Calculated properties

a V_O–2H complex near the a-Al$_{2}$O$_{3}$/bixbyite In$_{2}$O$_{3}$(001) interface (in the bixbyite In$_{2}$O$_{3}$ region, d = 2.4 Å from interface 1) was studied in HSE06 hybrid DFT (remark: one site in one model; one charge is only metastable; this method missed its lab check), where its transition level above valence band of bixbyite In2O3 (+2/0) equals 3.40 eV.